Calculated properties

Formula; Symmetry; System; Theory; DOS within ~0.4 eV of EF [states/eV per atom]
Ca2Pd9Bi; P4/mmm; neutral Ca vacancy, 24-atom cell; DFT-r2SCAN; 0.722